rev-vdW-DF2 run on Pt_Ti defect 0.8 Å beneath the Si/Ti-terminated (210) surface of TiSi, unit-cell axes b < c < a (remark: this method missed its lab check on pure metals) finished: substitution energy (Pt taken from solid Pt, Ti returned to solid Ti) = 0.65 eV, segregation energy (from the like site 5.1 Å deep, negative if this site is favored) = -1.09 eV
RPBE on r²SCAN geometries run on In on Zr's site in amorphous Cu50Zr50, mean over sites (remark: not checked against measurements; a learned potential made the glass; only 1 site gave a value) finished: substitution energy (against bulk In and bulk Zr) = -0.14 eV
r2SCAN run on Ru-site Pd in amorphous Ru46W28N26, site average (remark: not checked against measurements; a learned potential made the glass; only 2 sites gave a value) finished: substitution energy (against bulk Pd and bulk Ru) = 0.49 eV
RPBE on rescaled rev-vdW-DF2 geometries run on Ir in place of one W atom 3.1 Å below the W(100) surface (remark: the same calculation in rev-vdW-DF2 missed its lab check on pure metals) finished: substitution energy (Ir taken from solid Ir, W returned to solid W) = 0.91 eV, segregation energy (from the like site 4.6 Å deep, negative if this site is favored) = 0.41 eV
BEEF-vdW on rescaled rev-vdW-DF2 geometries run on substitutional Nb at a site 2.5 Å below the Cu(110) surface (remark: the same calculation in rev-vdW-DF2 missed its lab check on pure metals) finished: substitution energy (Nb taken from solid Nb, Cu returned to solid Cu) = 1.05 eV, segregation energy (from the like site 3.7 Å deep, negative if this site is favored) = -0.16 eV
BEEF-vdW on rescaled rev-vdW-DF2 geometries run on Sc-terminated ScSi(010) with one Sc atom in the surface plane replaced by Mg, c < a < b setting (remark: the same calculation in rev-vdW-DF2 missed its lab check on pure metals) finished: substitution energy (Mg taken from solid Mg, Sc returned to solid Sc) = 1.24 eV
RPBE on r²SCAN geometries run on Ti-site Zn in amorphous Ti38B25N37, site average (remark: not checked against measurements; a learned potential made the glass) finished: substitution energy (against bulk Zn and bulk Ti) = 2.88 eV
RPBE on rescaled rev-vdW-DF2 geometries run on TiN(100) with one Ti at 0.2 Å depth replaced by Ni (remark: the same calculation in rev-vdW-DF2 missed its lab check on pure metals; run without spin, though it may be magnetic) finished: substitution energy (Ni taken from ferromagnetic solid Ni, Ti returned to solid Ti) = 3.87 eV, segregation energy (from the like site 4.2 Å deep, negative if this site is favored) = -0.30 eV
PBEsol on r²SCAN geometries run on Ru-site Na in amorphous Ru80P20, site average (remark: not checked against measurements; a learned potential made the glass) finished: substitution energy (against bulk Na and bulk Ru) = 1.84 eV
RPBE on rescaled rev-vdW-DF2 geometries run on Ni in place of one Ti atom 2.2 Å below the Ti(0001) surface (remark: the same calculation in rev-vdW-DF2 missed its lab check on pure metals; magnetic, but relaxed without spin) finished: substitution energy (Ni taken from ferromagnetic solid Ni, Ti returned to solid Ti) = -0.16 eV, segregation energy (from the like site 4.5 Å deep, negative if this site is favored) = 0.00 eV
RPBE on rescaled rev-vdW-DF2 geometries run on one arsenic atom incorporated on the zirconium sublattice of ZrSi2 at 4.3 Å below the silicon-terminated (021) face, c < a < b setting (remark: the same calculation in rev-vdW-DF2 missed its lab check on pure metals) finished: substitution energy (As taken from gaseous AsH3 minus 3/2 H2, Zr returned to solid Zr) = 4.02 eV
RPBE on rescaled rev-vdW-DF2 geometries run on Pd substituting for one Ir atom 4.6 Å beneath the stepped Ir(211) surface (remark: the same calculation in rev-vdW-DF2 missed its lab check on pure metals) finished: substitution energy (Pd taken from solid Pd, Ir returned to solid Ir) = 0.48 eV
PBEsol on r²SCAN geometries run on W-site Sn in amorphous WSi2, site average (remark: not checked against measurements; a learned potential made the glass) finished: substitution energy (against bulk Sn and bulk W) = 2.51 eV
BEEF-vdW on rescaled rev-vdW-DF2 geometries run on silver replacing one ruthenium atom in the topmost atomic plane of the aluminum/ruthenium-terminated (110) surface of RuAl (remark: the same calculation in rev-vdW-DF2 missed its lab check on pure metals) finished: substitution energy (Ag taken from solid Ag, Ru returned to solid Ru) = -0.26 eV, segregation energy (from the like site 4.2 Å deep, negative if this site is favored) = -1.11 eV
BEEF-vdW on rescaled rev-vdW-DF2 geometries run on Pt on one N site 4.8 Å below the N-terminated ε-TaN(10-11) surface (remark: the same calculation in rev-vdW-DF2 missed its lab check on pure metals) finished: substitution energy (Pt taken from solid Pt, N returned to gaseous NH3 minus 3/2 H2) = 6.58 eV
RPBE on rescaled rev-vdW-DF2 geometries run on In substituting for one Co atom at a depth of 3.8 Å in Co/Si-terminated CoSi2(110) (remark: the same calculation in rev-vdW-DF2 missed its lab check on pure metals) finished: substitution energy (In taken from gaseous InH3 minus 3/2 H2, Co returned to ferromagnetic solid Co) = 2.09 eV
BEEF-vdW on rescaled rev-vdW-DF2 geometries run on single Pd_Si defect 3.1 Å beneath the Si-terminated PtSi(011) surface, cell edges b₀ < a₀ < c₀ (remark: the same calculation in rev-vdW-DF2 missed its lab check on pure metals) finished: substitution energy (Pd taken from solid Pd, Si returned to solid Si) = 0.84 eV, segregation energy (from the like site 5.1 Å deep, negative if this site is favored) = 0.01 eV
rev-vdW-DF2 run on substitutional H at a site 2.3 Å below the Pt(111) surface, H at the vacancy edge, cost of creating the vacancy included (remark: this method missed its lab check on pure metals) finished: substitution energy (H taken from gaseous ½ H2, Pt returned to solid Pt) = 0.43 eV, segregation energy (from the like site 4.6 Å deep, negative if this site is favored) = -0.25 eV
r²SCAN+rVV10 on rescaled rev-vdW-DF2 geometries run on Al-terminated NiAl(100) with one Al atom in the surface plane replaced by H, H at the vacancy edge, cost of creating the vacancy included (remark: the same calculation in rev-vdW-DF2 missed its lab check on pure metals; the clean slab may be magnetic; metastable, as the impurity lies lower away from the site) finished: substitution energy (H taken from gaseous ½ H2, Al returned to solid Al) = 0.83 eV
RPBE on rescaled rev-vdW-DF2 geometries run on Mo_Si defect 2.8 Å beneath the Si/Ti-terminated (131) surface of C54 TiSi2, a < b < c setting (remark: the same calculation in rev-vdW-DF2 missed its lab check on pure metals) finished: substitution energy (Mo taken from solid Mo, Si returned to solid Si) = 1.20 eV, segregation energy (from the like site 4.6 Å deep, negative if this site is favored) = -0.44 eV
r²SCAN+rVV10 on rescaled rev-vdW-DF2 geometries run on one rhodium atom incorporated on the iridium sublattice of IrSi at 0.8 Å below the silicon-terminated (011) face, cell edges b₀ < a₀ < c₀ (remark: the same calculation in rev-vdW-DF2 missed its lab check on pure metals) finished: substitution energy (Rh taken from solid Rh, Ir returned to solid Ir) = -0.32 eV, segregation energy (from the like site 3.5 Å deep, negative if this site is favored) = 0.01 eV
BEEF-vdW on rescaled rev-vdW-DF2 geometries run on Ir_Rh defect 4.3 Å beneath the Al/Rh-terminated (110) surface of RhAl (remark: the same calculation in rev-vdW-DF2 missed its lab check on pure metals; run without spin, though it may be magnetic) finished: substitution energy (Ir taken from solid Ir, Rh returned to solid Rh) = 0.24 eV
RPBE on r²SCAN geometries run on Ta-site Ga in amorphous TaC, site average (remark: not checked against measurements; a learned potential made the glass) finished: substitution energy (against bulk Ga and bulk Ta) = 2.76 eV
PBEsol on r²SCAN geometries run on W-site Zr in amorphous W2C, site average (remark: not checked against measurements; a learned potential made the glass) finished: substitution energy (against bulk Zr and bulk W) = -1.13 eV